DFT results

We ran DFT-HSE06 on Rb3MnO3 [P21/c] and found that its theoretical direct gap Eg^dir is 3.00 eV. When CoAlTeO6 [C2/c] is calculated with r2SCAN+U, the theoretical direct gap Eg^dir is 1.07 eV and the theoretical electronic band gap Eg with SOC included is 1.07 eV.